Computed values

m-HfO2, defect pair of a S-on-O substitution and a Ba-on-Hf substitution, charge +1, spin 1/2, on the O site with 3 Hf at a mean 2.08 Å, about C1 symmetry, nucleus: O with 3 Hf at 2.04 to 2.13 Å, 2.46 Å from the atom with the most spin; DD-PBE0 on HSE06 geometries (remark: this charge is never the stable one); isotropic ¹⁷O hyperfine coupling a -29.0 MHz; axial ¹⁷O hyperfine coupling b (A∥ = a + 2b) -15.7 MHz; quadrupole coupling eQVzz/h of ¹⁷O 1.21 MHz; net spin on the atom (in its Voronoi cell) 0.096 electrons
Ga2O3 with an amorphous structure, O atom (bonded to 3 Ga; 2.46 Å from the defect) at an O vacancy (charge +2; the missing O was bonded to 4 Ga; nearest metals Ga at 2.1 Å, Ga at 2.2 Å, Ga at 2.3 Å, Ga at 2.5 Å and Ga at 3.4 Å); HSE06 on r²SCAN geometries (remark: such values missed their lab check; a learned potential made the glass); quadrupole coupling C_Q of ¹⁷O 5.75 MHz
h-BN (P63/mmc), Al on B's site next to Si on B's site, at the measured lattice, charge +1; DFT (r2SCAN); Bader charge of N (one atom 3.1 Å from the defect's centre) -2.30 e; Bader charge of B (mean over 2 atoms 3.2 Å from the defect's centre) 2.21 e; Bader charge of B (mean over 4 atoms 3.4 Å from the defect's centre) 2.22 e; Bader charge of B (mean over 2 atoms 3.7 Å from the defect's centre) 2.21 e; Bader charge of B (mean over 2 atoms 3.8 Å from the defect's centre) 2.22 e; Bader charge of B (mean over 2 atoms 4.1 Å from the defect's centre) 2.21 e
Au (Fm-3m), interstitial F at the 1/2⟨110⟩ 60° dislocation, Burgers vector 1/2⟨110⟩, line along ⟨110⟩, glide plane (111), one defect per 8.7 Å of line; r²SCAN on PBEsol geometries (remark: this method missed its lab check in other metals); binding energy to the dislocation (positive if they attract) 0.88 eV
wurtzite AlN (#186), defect pair of a Si-on-Al substitution and a Li-on-Al substitution, charge 0, spin 1/2, about C1 symmetry, nucleus: N with 4 Al at 1.89 to 1.91 Å, 2.89 Å from the atom with the most spin; r²SCAN on HSE06 geometries (remark: in a test radical the isotropic part was over 25% off the all-electron value); isotropic ¹⁴N hyperfine coupling a 4.21 MHz; axial ¹⁴N hyperfine coupling b (A∥ = a + 2b) 2.62 MHz
wurtzite GaN (#186), defect pair of the N vacancy and an As-on-N substitution, total spin moment of 0 μB in the +3 charge state and 1 μB in the +2 charge state, with a metastable structure in the +2 charge state; HISS (remark: one charge is never the lowest (negative U); this method missed its lab check); transition level above valence band (+3/+2) 1.00 eV; transition level below conduction band (+3/+2) 3.06 eV
amorphous mixed oxide of indium, gallium and zinc in the atomic proportions 1:1:2, Zn atom (bonded to 4 O; 3.72 Å from the defect) at an O vacancy holding one H (charge -1; as H on metal; the missing O was bonded to 2 Ga and 1 Zn; nearest metals Ga at 1.5 Å, Ga at 1.7 Å, Zn at 2.1 Å, Zn at 3.2 Å and Zn at 3.4 Å); HSE06 on r²SCAN geometries (remark: such values missed their lab check; a learned potential made the glass; metals trap two of the electrons, and in HSE06 such forms are almost never as stable as charge +1); quadrupole coupling C_Q of ⁶⁷Zn -14.5 MHz
bare WC(0001), ending in W, ordered monolayer of the amine C4H11N (R-NH2 → RNH2*, R = butyl), molecules packed at 3.9 per nm², 2 to a cell; rev-vdW-DF2 (remark: this kind of calculation missed its lab check; such tilts were far too large); mean tilt of the tails from the surface normal 47.5 degrees